Simulation summary

## Na2V2O3S3 in R3, #146, on the lattice of Na2Ta2O3S3
r²SCAN results
calculated electronic band gap: 0.0 eV

## LaYLu2O6 (lanthanum yttrium lutetium oxide) in P-3m1, #164
HSE06@PBE results
calculated electronic band gap: 5.1 eV